r²SCAN run on Fe2As (space group P4/nmm) finished: average Bader volume of Fe = 11.2 Å3, average Bader volume of As = 19.5 Å3
r²SCAN run on CuAuZn4 (space group C2/m) finished: compression modulus = 122 GPa
r²SCAN run on ScNiAl (space group Pnma) finished: interband part of Im ε(ω) at a photon energy of 3 eV = 11, interband part of Im ε(ω) at a photon energy of 5 eV = 7.2
HSE run on Fe2TcCl8 (space group C2/m) finished: largest absolute integrated magnetization in any Fe atomic sphere = 3.47 μB, largest absolute integrated magnetization in any Tc atomic sphere = 2.08 μB
r²SCAN run on Ni9GaB8 (space group Cmcm) finished: C11 = 416 GPa, C12 = 174 GPa, C13 = 168 GPa, C22 = 364 GPa, C23 = 209 GPa, C33 = 379 GPa
r2SCAN+rVV10 shifted to the HSE06 gap run on C8H8Br4 (space group P2_1/c) finished: n (E ∥ b, λ = 589 nm) = 1.80, refractive index at 589 nm at 14° to the c axis = 1.82, index of refraction at 589 nm along a principal axis tilted 52° from a = 1.99
r2SCAN+rVV10 run on Ga2GePo (space group I-42d) finished: CIELAB lightness L* = 71, a* value = 3, color parameter b* = 2, C* = 3
r²SCAN run on Sc5RuPt4 (space group P4/mmm) finished: electron occupation of the 3d subshell per scandium atom = 1.8, mean energy of the filled scandium 3d states measured from the Fermi level = -2.85 eV, electron occupation of the 4d subshell per ruthenium atom = 7.5, mean energy of the filled ruthenium 4d states measured from the Fermi level = -2.07 eV, electron occupation of the 5d subshell per platinum atom = 9.0, mean energy of the filled platinum 5d states measured from the Fermi level = -3.81 eV
r2SCAN+rVV10 run on KTlPb2Br6 (space group R3) finished: computed lowest direct bandgap = 2.96 eV, computed E_gap with SO coupling = 1.81 eV
r²SCAN run on Ce2Pa2O7 (space group Fd-3m) finished: shortest Pa–O bond length = 2.25 Å, shortest Ce–O bond length = 2.39 Å
r2SCAN+rVV10 run on SrAu2Br8 (space group I422) finished: E_f = -0.77 eV/atom
r²SCAN run on Ni4Pt5Zn (space group P4/mmm) finished: electric field gradient V_zz at Zn = -3.15 ×10²¹ V/m², η of the EFG at Zn = 0.00, magnitude of the Zn quadrupole coupling constant = 9.30 MHz, max. NQR freq. (Zn) = 2.79 MHz